Simulation summary

When SnSi2CGe2 [I-4m2] (-1.6% biaxial strain in the (001) plane) is calculated with r2SCAN meta-GGA, the volume is 19 Å³ per atom.

When MoReS3Se [P3m1] (+2.4% biaxial strain in the (0001) plane) is calculated with GGA-PBE (remark: doubtful), the density of states within about 0.4 eV of the Fermi level is 0.473 states/eV per atom and the spin polarisation near the Fermi level is 19.24 %.